RPBE//rev-vdW-DF2 predicts that SiH₄ on Si-terminated TaSi₂(101̄2) with 6.5 I atoms per nm² preadsorbed (1.53 nm² cell) (remark: the same calculation in rev-vdW-DF2 missed its lab check on clean surfaces; the surface itself rearranges; an adsorbed state may be short-lived; the search may have missed a lower arrangement of the layer; the clean surface was searched harder than the layer; it binds differently on the clean surface) has an adsorption energy difference from the bare surface (positive if weaker) of 0.25 eV.
optB88-vdW//rev-vdW-DF2 gives SiHI₂ adsorbed on a silicon-terminated C54 TiSi₂(111) surface already carrying 1.7 C₆H₆ per square nanometer (1.82 nm² cell) (remark: the same calculation in rev-vdW-DF2 missed its lab check on clean surfaces; the clean surface's cell may differ in width) an adsorption energy difference from the bare surface (positive if weaker) of -0.35 eV.
RPBE//rev-vdW-DF2 gives MoO₂F₂ on F-precovered Mo(110) (10.7 F/nm²) (1.12 nm² cell) (remark: the same calculation in rev-vdW-DF2 missed its lab check on clean surfaces; the layer rearranges into a higher form than its reference, and a lower one may exist; it may split as it lands; the layer has a lower arrangement that the search missed) an adsorption energy difference from the bare surface (positive if weaker) of 1.21 eV.
RPBE//rev-vdW-DF2 gives N₂H₄ adsorbed on a Ru(0001) slab already carrying 1.3 chd per nm² (1.59 nm² cell, chd: 1,3-cyclohexadiene) (remark: the same calculation in rev-vdW-DF2 missed its lab check on clean surfaces; the search may have missed a lower arrangement of the layer; the clean surface's cell may differ in width) an adsorption energy difference from the bare surface (positive if weaker) of 0.34 eV.
optB88-vdW//rev-vdW-DF2 predicts that SiH₃N(CH₃)₂ at Si-terminated MoSi₂(112) (tetragonal polymorph) precovered by 4.0 PF₃ per nm² (1.24 nm² cell) (remark: the same calculation in rev-vdW-DF2 missed its lab check on clean surfaces; the surface itself rearranges; the layer rearranges into a lower form than its reference; an adsorbed state may be short-lived; the layer has a lower arrangement that the search missed; the search may have missed a lower arrangement of the layer; it binds differently on the clean surface) has an adsorption energy difference from the bare surface (positive if weaker) of 0.69 eV.
rev-vdW-DF2 gives SiHCl3 adsorbed on Ni/Si-terminated NiSi(111) precovered with 1.9 (EtCp) per nm² (1.54 nm² cell) (remark: this method missed its lab check on clean surfaces; the clean surface's cell may differ in width) an adsorption energy difference from the bare surface (positive if weaker) of -0.12 eV.
rev-vdW-DF2 gives Ru(CO)₄ adsorbate on RuSi(110) in the CsCl structure, terminated by both Ru and Si, carrying 4.1 preadsorbed I per nm² (0.97 nm² cell) (remark: this method missed its lab check on clean surfaces; it may split as it lands) an adsorption energy difference from the bare surface (positive if weaker) of 1.01 eV.
r²SCAN+rVV10//rev-vdW-DF2 predicts that AlH(CH₃) adsorbed on Al-terminated RuAl(100) carrying 2.5 preadsorbed C2H5C5H4 per nm² (1.61 nm² cell) (remark: the same calculation in rev-vdW-DF2 missed its lab check on clean surfaces; the layer rearranges into a higher form than its reference, and a lower one may exist; the search may have missed a lower arrangement of the layer; the clean surface's cell may differ in width) has an adsorption energy difference from the bare surface (positive if weaker) of 0.15 eV.